Simulation summary

reaction MoO2Br2(g) + 3 SiH4(g) → Mo(s) + SiBr2(g) + 2 SiO(g) + 6 H2(g); CCSD(T) with measured sublimation enthalpies; ΔHr at 298 K: 1.99 eV
reaction IrCl(CO)3(g) + 3/2 HCHO(g) → Ir(s) + 9/2 CO(g) + H2(g) + HCl(g); ωB97M(2) with measured sublimation enthalpies (remark: the same calculation in ωB97M-V missed its lab check); ΔHr at 298 K: 1.80 eV
net ALD reaction NbCl5(g) + 13/8 Si2H6(g) → NbSi2(s) + 39/8 H2(g) + 5/4 SiCl4(g); ωB97M-V with measured sublimation enthalpies and rev-vdW-DF2's formation energy of the solid (remark: this method missed its lab check); ΔHr at 298 K: -4.11 eV
overall reaction MoO2Cl2 (g) + 2Si2Cl6 (g) + 5H2 (g) → MoSi2 (s) + 2SiCl3OH (g) + 8HCl (g); ωB97M(2) with measured sublimation enthalpies and rev-vdW-DF2's formation energy of the solid (remark: the same calculation in ωB97M-V missed its lab check); ΔHr at 298 K: 0.44 eV
reaction Ni(acac)2(g) + AlI3(g) + 5/2 H2(g) → NiAl(s) + 2 CH3CCC(CH3)O(g) + 2 H2O(g) + 3 HI(g), acac: acetylacetonate; ωB97M-V with measured sublimation enthalpies and rev-vdW-DF2's formation energy of the solid (remark: this method missed its lab check); ΔHr at 298 K: 4.68 eV
conversion of RuF5(g) + 5/6 (CH3)3CNH2(g) to Ru(s) + 5/6 CH3CCH(g) + 5/6 HCN(g) + 5 HF(g); ωB97M(2) with measured sublimation enthalpies (remark: the same calculation in ωB97M-V missed its lab check); ΔHr at 298 K: -1.62 eV
the reaction RhCp(CO)2(g) + 17/6 H2(g) → Rh(s) + 2/3 CpH(g) + 2 CO(g) + 5/3 CH4(g); ωB97M-V with measured sublimation enthalpies (remark: this method missed its lab check); ΔHr at 298 K: -1.58 eV
net ALD reaction WBr5(g) + 13/4 SiH2Cl2(g) → WSi2(s) + 13/2 HCl(g) + 5/4 SiBr4(g); ωB97M-V with measured sublimation enthalpies and rev-vdW-DF2's formation energy of the solid (remark: this method missed its lab check); ΔHr at 298 K: 0.05 eV
reaction 2 Rh(acac)(CO)2(g) + 11 AlH3(N(CH3)3)(g) → Rh2Al9(s) + 2 AlH2(acac)(g) + 11 N(CH3)3(g) + 4 CO(g) + 29/2 H2(g), acac: acetylacetonate; ωB97M-V with measured sublimation enthalpies and rev-vdW-DF2's formation energy of the solid (remark: this method missed its lab check); ΔHr at 298 K: -6.26 eV
reaction IrCp(CO)2(g) + 2 Al(CH3)3(g) → IrAl(s) + Al(CH3)2Cp(g) + C2H4(g) + 2 CO(g) + 2 CH4(g); CCSD(T) with measured sublimation enthalpies and rev-vdW-DF2's formation energy of the solid; ΔHr at 298 K: -1.37 eV
reaction 3 Rh(acac)3(g) + 8 SiH2I2(g) → Rh3Si4(s) + 4 SiI4(g) + 9 CH3CCH(g) + 9 CH2CO(g) + 7/2 H2(g) + 9 H2O(g), acac: acetylacetonate; ωB97M-V with measured sublimation enthalpies and rev-vdW-DF2's formation energy of the solid (remark: this method missed its lab check); ΔHr at 298 K: 18.03 eV
reaction Ru(acac)2(CO)2(g) + 10 SiHCl3(g) → RuSi(s) + 5 SiCl4(g) + 4 SiCl2(g) + 5 C2H2(g) + 2 CO(g) + 2 H2(g) + 2 HCl(g) + 4 H2O(g), acac: acetylacetonate; CCSD(T) with measured sublimation enthalpies and rev-vdW-DF2's formation energy of the solid; ΔHr at 298 K: 17.47 eV
reaction Ni(Me-amd)2(g) + 2/3 Si3H8(g) → NiSi2(s) + 2 HMe-amd(g) + 5/3 H2(g), HMe-amd: N,N'-dimethylacetamidine, Me-amd: N,N'-dimethylacetamidinate; ωB97M(2) with measured sublimation enthalpies and rev-vdW-DF2's formation energy of the solid (remark: the same calculation in ωB97M-V missed its lab check); ΔHr at 298 K: -2.22 eV
the reaction 3 Mo(PF3)6(g) + 4/3 SiH3Cl(g) → Mo3Si(s) + 1/3 SiCl4(g) + 18 PF3(g) + 2 H2(g); ωB97M(2) with measured sublimation enthalpies and rev-vdW-DF2's formation energy of the solid (remark: the same calculation in ωB97M-V missed its lab check); ΔHr at 298 K: 7.55 eV
the reaction TiI4(g) + 4 SiH4(g) → TiSi2(s) + 2 SiI2(g) + 8 H2(g); CCSD(T) with measured sublimation enthalpies and rev-vdW-DF2's formation energy of the solid; ΔHr at 298 K: 2.06 eV
reaction PtCl2(CO)2(g) + 2 SiH3N(CH3)2(g) → PtSi(s) + 2 CH3NCH2(g) + SiCl2(g) + 2 CO(g) + 4 H2(g); CCSD(T) with measured sublimation enthalpies and rev-vdW-DF2's formation energy of the solid; ΔHr at 298 K: 1.31 eV
reaction 1/2 [Cu(Me-amd)]2(g) + 3 Al(CH3)3(g) → CuAl2(s) + Al(Me-amd)(CH3)2(g) + 7 CH3(g), Me-amd: N,N'-dimethylacetamidinate; ωB97M-V with measured sublimation enthalpies and rev-vdW-DF2's formation energy of the solid (remark: this method missed its lab check); ΔHr at 298 K: 9.84 eV
the reaction Co(acac)3(g) + 13/2 SiH2Cl2(g) → CoSi2(s) + 9/2 SiCl2(g) + 9/2 C2H2(g) + 6 CO(g) + 21/2 H2(g) + 4 HCl(g), acac: acetylacetonate; ωB97M-V with measured sublimation enthalpies and rev-vdW-DF2's formation energy of the solid (remark: this method missed its lab check); ΔHr at 298 K: 24.39 eV
reaction TiBr4(g) + 7/2 [AlH(CH3)2]2(g) → TiAl2(s) + 4 Al(CH3)2Br(g) + AlH2(CH3)(g) + 5 CH4(g); ωB97M-V with measured sublimation enthalpies and rev-vdW-DF2's formation energy of the solid (remark: this method missed its lab check); ΔHr at 298 K: -2.31 eV
the reaction TaCl5(g) + 2 SiCl4(g) + 13/2 H2(g) → TaSi2(s) + 13 HCl(g); ωB97M-V with measured sublimation enthalpies and rev-vdW-DF2's formation energy of the solid (remark: this method missed its lab check); ΔHr at 298 K: 7.91 eV
the reaction 2 Ni(CH2CHCH2)2(g) + 4 SiHCl3(g) → Ni2Si(s) + 3 SiCl4(g) + 4 CH3CHCH2(g); ωB97M(2) with measured sublimation enthalpies and rev-vdW-DF2's formation energy of the solid (remark: the same calculation in ωB97M-V missed its lab check); ΔHr at 298 K: -2.67 eV
the reaction RhCp(CO)2(g) + 3/2 SiH2Cl2(g) → RhSi(s) + CpH(g) + 1/2 SiCl2(g) + 2 CO(g) + 2 HCl(g); ωB97M(2) with measured sublimation enthalpies and rev-vdW-DF2's formation energy of the solid (remark: the same calculation in ωB97M-V missed its lab check); ΔHr at 298 K: 1.57 eV
reaction Ti(N(CH3)2)4(g) + Al(C2H5)3(g) → TiAl(s) + 2 HN(CH3)2(g) + 2 CH3NCH2(g) + 3 C2H4(g) + 3/2 H2(g); ωB97M(2) with measured sublimation enthalpies and rev-vdW-DF2's formation energy of the solid (remark: the same calculation in ωB97M-V missed its lab check); ΔHr at 298 K: 5.32 eV
reaction 5 TaF5(g) + 37/4 SiCl4(g) + 37/2 H2(g) → Ta5Si3(s) + 25/4 SiF4(g) + 37 HCl(g); CCSD(T) with measured sublimation enthalpies and rev-vdW-DF2's formation energy of the solid; ΔHr at 298 K: 14.78 eV